First-principles data

Q: What does DD-r²SCANH give for BeZn3Se4 (P-43m) (-3% uniaxial strain along [001])?
A: The theoretical electronic band gap is 3.32 eV.

Task: estimate the DFT-PBEsol result for Co$_{7}$Al (Fm$\bar{3}$m) ((001) plane strained biaxially by +0.75%).
Answer: theoretical electronic band gap 0.00 eV

Task: estimate the HSE12s result for TaS$_{2}$ (P$\bar{6}$m2).
Answer: theoretical electronic band gap 0.00 eV

Q: What does hybrid DFT (HSE06) give for La$_{5}$As$_{4}$Bi (R$\bar{3}$m)?
A: The theoretical electronic band gap is 0.00 eV.

Task: estimate the r²SCAN+rVV10 result for SiN$_{2}$ (Pa$\bar{3}$) (under uniaxial strain of +2.4% in the [001] direction).
Answer: theoretical electronic band gap 5.72 eV

Task: estimate the revPBE0 result for CdZn$_{2}$O$_{3}$ (P3m1) (+2.25% (10$\bar{1}$0) biaxial strain, out-of-plane dimension fixed).
Answer: theoretical electronic band gap 1.90 eV

Q: What does DFT-PBEsol give for Ti5Rh4Pt (P4/mmm) (on the lattice of Ti5Co4Pt)?
A: The theoretical electronic band gap is 0.00 eV.

Task: estimate the hybrid DFT (HSE06) result for Na2TaBiSe6 (R-3).
Answer: theoretical electronic band gap 0.00 eV